DFT results

Calculations on a surface Pd atom (bonded to H and 9 Pd; level with the adsorbate-free surface's top heavy atom; one of 3 alike) beside the adsorbed product of the step N2H4 → NHNH2* + H* (N2H4 dissociates at a bond to H) on clean Pd(111) (coverage 0.95 per nm²) with r2SCAN ΔSCF on r2SCAN+rVV10 geometries (remark: the product may have lower forms) yield a Pd 3d5/2 core-level binding energy relative to E$_{F}$ (calibrated against one experimental peak) of 335.05 eV, a Pd 3d5/2 CLS relative to the substrate component of -0.03 eV, a Pd 3d5/2 BE shift from the substrate line (initial-state part only) of -0.31 eV and a Pd 3d5/2 core-level shift from the substrate line (final-state part only) of 0.28 eV.